Formula & Space group & System & Functional & Remark & Electron affinity at the semilocal level [eV] & IE (semilocal DFT) [eV] \\
\hline
AlSb₃O₆ & Cmc2₁ & (010) facet & r²SCAN+rVV10 & the crystal distorts in a learned potential & 2.91 & 6.31 \\
Zn3TeS2 & Cc & (010) surface & r²SCAN+rVV10 & - & 3.73 & 5.80 \\
Sr8As5I & I-4 & (110) surface & r²SCAN+rVV10 & - & 1.76 & 3.68 \\
CdAlBiTe & R3m & (11-20) surface & r²SCAN+rVV10 & - & 4.12 & 4.78 \\